Formula	Space group	Theory	Result
Mg8Pt2Zn	Immm	DFT-r2SCAN	Vzz at the Zn nucleus 3.81 ×10²¹ V/m²; quadrupole asymmetry parameter for zinc 0.58; Zn quadrupolar coupling constant CQ (absolute value) 11.2 MHz; position of the highest-frequency peak in the zinc NQR spectrum 3.19 MHz
CoCuO12V4	P1, No. 1	r2SCAN+U	computed minimum direct energy gap 1.11 eV
Ga2LaMg4	Cmmm, No. 65	DFT-r2SCAN	formation energy -0.37 eV per atom
Hf2MgPt3	Imma, No. 74	DFT-r2SCAN	wavelength at the reflectance minimum 410 nm; dip reflectivity R_dip 28 %